First-principles data

Compound  System  Functional  Remark  Segregation energy, E_seg = E(segregated) − E(most stable site in bulk Mo) [eV]
interstitial carbon impurity at the Σ17 asymmetric grain boundary (1 -5 5)/(-7 -1 1) in body-centred cubic molybdenum, misorientation angle 61.9°  site no. 2 of 64 in order of increasing energy from a machine-learning potential, 0.71 solutes per nm²  GGA-PBEsol  not checked against measurements  -2.05